| Compound | Symmetry | System | Theory | Work function [eV] |
|---|---|---|---|---|
| Co$_{2}$VSi (111) surface | Fm-3m | a half-occupied layer of Si termination above Co | r2SCAN | 4.84 |